Task: estimate the r2SCAN-D4//ωB97X-D3(BJ) result for the I-loss channel forming InH⁻ in DEA to gaseous InHI (remark: not checked against measurements).
Answer: thermodynamic threshold energy at 0 K 1.39 eV

Task: estimate the ωB97M-V//ωB97X-D3(BJ) result for the gas-phase reactant complex for MoO2Br2 + Si(NH2)(OSiH3)3 → MoO(NHSi(OSiH3)3)(OH)Br2 (singlet; second reactant: a molecular model of an amino group on oxide; surface modeled: silicon oxynitride) (remark: not checked against measurements).
Answer: enthalpy at 298 K with respect to the infinitely separated reactants -84.5 kJ/mol

Task: estimate the r2SCAN meta-GGA result for WSi2 [I4/mmm] (C11b structure, in shear on (010) along [100], other stresses relaxed).
Answer: Cauchy shear stress at 1.4% shear strain 3.06 GPa, Cauchy shear stress at 3.5% shear strain 7.58 GPa, Cauchy shear stress at 7% shear strain 14.8 GPa, Cauchy shear stress at 10.5% shear strain 21.4 GPa and Cauchy shear stress at 14% shear strain 27.1 GPa

Q: What does PBEsol on r2SCAN geometries give for interstitial F (2.0 Å into the monoclinic HfO2(010) from the electrode's outer plane; nearest its centre are F at 0.0 Å, Hf at 2.1 Å and Ti at 2.2 Å) in a stack of monoclinic HfO2(010) between TiN(001) electrodes (remark: atoms' shifts narrowly missed their lab check; one small model of the interface; the stack has a lower, rebuilt form; includes a wider rearrangement of the stack; atoms move off their sites)?
A: The initial-state Hf 4f binding energy shift due to the defect, for a single atom 2.1 Å from the defect centre is 0.82 eV, the initial-state Ti 2p binding energy shift due to the defect, for a single atom 2.2 Å from the defect centre is -0.09 eV, the initial-state Hf 4f binding energy shift due to the defect, for a single atom 2.3 Å from the defect centre is 0.16 eV, the initial-state O 1s binding energy shift due to the defect, for a single atom 2.5 Å from the defect centre is 0.23 eV, the initial-state O 1s binding energy shift due to the defect, for a single atom 2.6 Å from the defect centre is -0.30 eV and the initial-state N 1s binding energy shift due to the defect, for a single atom 2.8 Å from the defect centre is 0.05 eV.

Q: What does DFT-LDA give for GaN (wurtzite), Y content 33.3% of cation sites (film orientation (0001), -3% biaxial strain, Ga32Y16N48 simulation cell, one quasi-random structure) (remark: not checked against measurements)?
A: The unit-cell dimension a is 3.266 angstrom and the c-axis lattice constant is 5.420 angstrom.

Task: estimate the transition-state theory on rev-vdW-DF2//r2SCAN+rVV10 result for the reaction O-[C3H9Si]* + Ru(EtCp)2 → O-Ru(EtCp)* + [C3H9Si]EtCp (Ru(EtCp)2 = bis(ethylcyclopentadienyl)ruthenium) at a full inhibitor layer of (dimethylamino)trimethylsilane (bound by SiMe3(NMe2) + H* → SiC3H9* + C2H7N; 2.8 per nm²) on Cu2O(100) with bridging OH at an areal density of 5.6/nm², standing in for copper's native oxide (lateral cell area 1.43 nm², under 10 Pa of gas) (remark: not checked against measurements; from a constrained structure, not a true saddle; the final products' energy is unknown; with estimated vibrations).
Answer: log₁₀ of the net reaction rate per surface site (s⁻¹) at 150 °C, side reactions ignored -61.4, log₁₀ of the net reaction rate per surface site (s⁻¹) at 250 °C, side reactions ignored -49.7 and log₁₀ of the net reaction rate per surface site (s⁻¹) at 350 °C, side reactions ignored -41.8

Task: estimate the r2SCAN-D4//ωB97X-D3(BJ) result for the reactant complex of the gas-phase reaction HCl + Si(O)(OSiH3)2 → SiCl(OH)(OSiH3)2 (singlet; second reactant: a molecular model of a silanone, which is an Si=O; surface modeled: silica) (remark: not checked against measurements).
Answer: enthalpy at 298 K with respect to the infinitely separated reactants -43.9 kJ/mol

Task: estimate the HSE06 on r2SCAN geometries result for an In atom (bonded to 5 O; 2.54 Å from the defect) at interstitial H (charge -1; as a hydroxyl; nearest metals Ga at 2.4 Å, Zn at 2.5 Å, In at 2.5 Å, Zn at 3.0 Å and In at 3.0 Å) in a-InGaZnO4 at a low density of 4.75 g/cm³ (remark: such values missed their lab check, which had only other elements; a learned potential made the glass; it may ionize in a larger cell; metals trap two of the electrons, and in HSE06 such forms are almost never as stable as charge +1).
Answer: C_Q(¹¹⁵In) 130 MHz

Task: estimate the HSE06 hybrid DFT result for a nearest-neighbor H_i–N_i pair in aluminum nitride (AlN) (charge +1, spin 1/2, about C1 symmetry, nucleus: Al with 4 N at 1.83 to 1.90 Å, 2.66 Å from the atom with the most spin) (remark: the isotropic part lacks core polarization).
Answer: principal ²⁷Al hyperfine coupling of smallest magnitude 33.8 MHz, ²⁷Al principal hyperfine constant A_ii (middle in magnitude) 34.3 MHz and ²⁷Al principal hyperfine constant A_ii (largest in magnitude) 51.3 MHz

Task: estimate the RPBE ΔSCF on r2SCAN+rVV10 geometries result for an O atom (bonded to 2 H, and to Mo of the surface) of intact adsorbed H2O on O-covered Mo(110) (0.50 ML, threefold sites, 2×1) (θ = 0.89 nm⁻²).
Answer: binding energy of the O 1s photoemission line (zero at the Fermi level, calibrated using one measured line) 533.84 eV

Task: estimate the DFT-LDA result for Pca2₁ HfO2 with 6.25% La on cation sites, compensated by vacancies on 1.56% of O sites ((001) layer strained biaxially by -1%, random alloy modelled by a single Hf30La2O63 SQS, no domain walls, long axis as 1 and polarization direction as 3, fluorite taken as the nonpolar reference) (remark: not checked against measurements).
Answer: effective piezoelectric coefficient d33,f of a clamped film along the film normal -3.42 pm/V

Task: estimate the PBE0-D3(BJ)//ωB97X-D3(BJ) result for the gas-phase dissociative electron attachment e⁻ + AlH2(nBu) → AlH2 + nBu⁻ (remark: not checked against measurements).
Answer: thermodynamic threshold energy at 0 K 3.34 eV